DFT results

## Ta2W2MoRu5 (#10), neutral missing Ru atom (V_{Ru}) (next to 2 Mo, 5 Ru, 2 Ta and 4 W), pure-element reservoirs, 30-atom supercell
MACE-MPA-0 (machine-learned potential) results
defect formation energy: 2.03 eV

## TbOCl (P4/nmm), (100) surface, 3.9 Å film
DFT-HSE06 results
calculated band gap: 5.56 eV

## K2AuAgO4 (Amm2), (010) surface, 10.7 Å film
r2SCAN+D3(BJ)-ATM results
ionization energy: 4.07 eV

## Ga5AlPSb5 (#1), As substitutional on Sb (As_{Sb}) (site 5 of 5), 1 in every 10 substituted
r2SCAN+SOC results
calculated gap between filled and empty levels: 0.020 eV

## Mn3P (Cmcm), (001) surface, 5.2 Å film
DFT-HSE06 results
remark: not the ground state
work function: 3.80 eV

## (001)-oriented A15 molybdenum surface, 3.1 Å thick film
r2SCAN+SOC results
work function: 4.22 eV
expt.: Mo (Im-3m): work function = 4.5 eV (single crystal, (001) face, thermionic emission)

## MgGa5 (#12)
DFT-PBEsol results
elastic Debye temperature: 152.6 K

## (11-20)-oriented Pb4SnSe4Te surface (#166), 8.7 Å thick film
vdW-DF2 results
remark: doubtful: it includes the strain energy of another functional's geometry
surface energy: 0.28 J/m2